Calculated properties

When aluminum-doped TiO₂ anatase (4 Al in place of titanium and 2 vacant oxygen sites in 8 formula units) (lowest arrangement found, stress-free) is calculated with DFT-PBEsol (remark: the same calculation in r2SCAN+rVV10 missed its lab check; the rutile cell is probably only metastable; the anatase cell is probably only metastable; the anatase cell is partly reconstructed; these methods wrongly put other TiO2 phases below rutile), the relative energy (rutile = 0) is -226.4 meV per formula unit.
We ran BEEF-vdW + harmonic transition-state theory on rescaled rev-vdW-DF2 geometries and vibrations on N diffusion into the Mo(111) surface (1.9 N atoms/nm², from its most stable site up to 2.15 Å deep to that 2.15 to 4.3 Å deep) and found that its log10 k (k in s⁻¹) at 200 °C is 2.3, its log10 k (k in s⁻¹) at 300 °C is 4.2 and its log10 k (k in s⁻¹) at 400 °C is 5.5.
When a Zn atom (bonded to 4 O at 1.90 to 2.00 Å) in amorphous In-Ga-Zn oxide (In:Ga:Zn = 3:1:2) (defect-free, quenched sample 1) is calculated with HSE06 on r2SCAN geometries (remark: such values missed their lab check; a learned potential made the glass), the ⁶⁷Zn NMR quadrupolar coupling parameter C_Q is -21.2 MHz.
When an In atom (neighbours O at 2.06, 2.11, 2.14 and 2.17 Å; H at 1.88 Å; nearest metal In at 3.17 Å; 1.88 Å from the defect) at an O vacancy holding two H (charge +2; as one H on metal and a hydroxyl; the missing O was bonded to 4 In; nearest metals In at 2.1 Å, In at 2.5 Å, In at 2.8 Å, In at 2.9 Å and In at 3.5 Å) in a-In₂O₃ is calculated with DFT-r2SCAN (remark: such values missed their lab check, which had only other elements; a learned potential made the glass), the ¹¹⁵In quadrupole coupling C_Q (eQV_zz/h) is 268 MHz and the EFG asymmetry parameter η is 0.75.
We ran ωB97M-V//ωB97X-D3(BJ) on gaseous HfCp(NH2)2 (name: diamido(cyclopentadienyl)hafnium) (remark: not checked against measurements) and found that its first vertical ionization energy is 5.75 eV and its adiabatic ionization energy is 5.47 eV.
When a hydroxyl's H at interstitial H (charge +1) in amorphous ternary oxide containing indium and zinc in a mole ratio of 2 to 1 is calculated with LAK on r2SCAN geometries (remark: such values missed their lab check, which had only other elements; a learned potential made the glass; some sites include a lasting rearrangement of the glass), the ²H C_Q magnitude (mean of 8 sites) is 0.229 MHz, the unsigned quadrupolar coupling C_Q of the ²H nucleus, lowest value among 8 sites is 0.162 MHz, the max abs(C_Q) for ²H over 8 sites is 0.259 MHz and the SD (1σ) of abs(C_Q) for ²H over 8 sites is 0.033 MHz.
We ran r2SCAN+rVV10 on a Pb_W center in 2H-tungsten diselenide (remark: this charge state isn't settled) and found that its d_min(Pb–Se), q = 0 is 2.70 Å and its Pb displacement from the ideal lattice site, charge state 0 is 0.08 Å.
When an isolated pair of neutral He and Kr atoms (lowest electronic state found, relative to the separate atoms) is calculated with scalar-relativistic ωB97M-V (remark: the same calculation in r2SCAN missed its lab check on noble gases' repulsion below 80 eV), the pair potential V(r) at r = 0.07 Å is 8678.3 eV, the pair potential V(r) at r = 0.1 Å is 5087.8 eV, the pair potential V(r) at r = 0.125 Å is 3542.8 eV, the pair potential V(r) at r = 0.15 Å is 2573.7 eV, the pair potential V(r) at r = 0.2 Å is 1477.4 eV and the pair potential V(r) at r = 0.25 Å is 928.2 eV.
When the reaction H₂O* + Br* → HBr* + OH* on Si-terminated tetragonal MoSi₂(112) is calculated with rev-vdW-DF2 (remark: this method missed its lab check; a lower minimum lies just before the saddle; the top lies below the separated reactants or products), the reaction barrier referenced to the separately adsorbed reactants is 0.25 eV.
When O vacancy in the vicinity of the a-InGaZnO₄/a-SiO₂ interface (2.2 Å into the amorphous InGaZnO4 from interface 2, total charge +1, reaction: H in the O vacancy → the vacancy + H on a nearby anion) is calculated with HISS + transition-state theory with a kT/h prefactor (remark: one path at one site in one model; not checked against measurements), the log10 of the forward rate constant (s⁻¹) from the ZPE-corrected barrier at 125 °C is -5.4 and the log10 of the forward rate constant (s⁻¹) from the ZPE-corrected barrier at 400 °C is 2.3.
We ran scalar-relativistic ωB97M-V on an isolated pair of neutral Zr and Lu atoms (lowest electronic state found, relative to the separate atoms) (remark: not checked against measurements) and found that its pair potential V(r) at r = 0.35 Å is 9580.2 eV, its pair potential V(r) at r = 0.4 Å is 6561.0 eV, its pair potential V(r) at r = 0.45 Å is 4619.8 eV, its pair potential V(r) at r = 0.5 Å is 3282.7 eV, its pair potential V(r) at r = 0.6 Å is 1707.2 eV and its pair potential V(r) at r = 0.7 Å is 962.5 eV.
We ran HSE06 on r2SCAN geometries on an In atom (bonded to 6 O; 2.17 Å from the defect) at an O vacancy (charge 0; the missing O was bonded to 1 In and 3 Zn; nearest metals Zn at 1.8 Å, Zn at 1.8 Å, Zn at 1.8 Å, In at 2.2 Å and Zn at 3.1 Å) in amorphous ternary oxide containing indium and zinc in a mole ratio of 1 to 3 (remark: such values missed their lab check, which had only other elements; a learned potential made the glass; includes a lasting rearrangement of the glass) and found that its ¹¹⁵In quadrupole coupling C_Q (eQV_zz/h) is -148 MHz.
When the reaction H2O(g) → OH* + H* (dissociative adsorption; OH goes to the Si atom and H to the C atom) at an atom of a step's edge and a top atom bonded to it (bare Si and bare C) on otherwise hydrogen-covered (0001̄) face of 4H-SiC with bilayer steps (2.62 nm² cell) is calculated with RPBE//r2SCAN+rVV10 (remark: r2SCAN+rVV10 missed its lab check on barriers), the activation barrier from the adsorbed state is 0.06 eV, the apparent barrier referenced to separated reactants is -0.25 eV and the activation energy of the reverse reaction is 2.86 eV.
We ran PBE0-D3(BJ) on the gas-phase reaction SeF2 + H2O → SeF(OH) + HF and found that its transition-state imaginary wavenumber (magnitude) is 532 1/cm, its d(O-H) of the breaking bond in the transition state is 1.306 Å, its d(Se-F) of the breaking bond in the transition state is 2.164 Å, its d_TS(F-H), forming bond is 1.058 Å and its d_TS(Se-O), forming bond is 1.994 Å.
When Al at the coincidence-site interface joining Mo(110) to TiN(001) (one solute atom per 0.84 nm², matched at 12:10 surface cells, rotated by 26.2°, TiN strained by -1.9% and -4.1%) is calculated with DFT-PBEsol (remark: not checked against measurements; an idealized interface, with no sites tried inside the TiN), the solute binding energy at the most stable site relative to a substitutional site in bulk Mo, negative if bound is 0.01 eV.
We ran harmonic transition-state theory on RPBE//rev-vdW-DF2 on the reaction NH2* + NH* → NH3* + N* on N-terminated ε-TaN(10-11) and found that its log10 of the forward reaction rate per site in s⁻¹ at unit coverages and 200 °C is -0.9, its log10 of the forward reaction rate per site in s⁻¹ at unit coverages and 300 °C is 1.5, its log10 of the forward reaction rate per site in s⁻¹ at unit coverages and 400 °C is 3.2 and its log₁₀(k_−1/s⁻¹), reverse step, per site with θ = 1 for each reacting adsorbate, T = 300 °C is 9.8.